Simulation summary

GGA-PBEsol predicts that Sn2OFBr [No. 67] (remark: without LO-TO splitting) has a highest phonon wavenumber at q = 0 (without LO–TO splitting) of 417 1/cm.
mBEEF gives AgIn4AlTe8 [No. 111] (remark: doubtful: it includes the strain energy of another functional's geometry) an enthalpy of formation of -0.42 eV atom⁻¹.
r²SCAN predicts that LiAlTe2O8 [No. 12] has a ρ of 4.626 g/cm3, an average nearest-neighbor distance of 1.834 angstrom, a cell parameter a of 8.441 angstrom, a cell parameter along the b axis of 5.539 angstrom, a lattice parameter c of 6.411 angstrom and a lattice angle β of the conventional cell of 92.45 deg.
r²SCAN gives BaCuInSi2 [I-4m2] (on the lattice of BaCuAlSi2) (remark: without LO-TO splitting) a highest phonon wavenumber at q = 0 (without LO–TO splitting) of 424 1/cm.